Computed values

mercury ferrite (HgFe2O4) (No. 227); r2SCAN+U; net moment 0.00 μB per atom
Y2Pt2AgPb2 (No. 115); r2SCAN; net moment 0.00 μB per atom
Ba3BiO (No. 221); PBE; net moment 0.00 μB per atom
CaFe2P2 (No. 139); PBE; net moment 0.00 μB per atom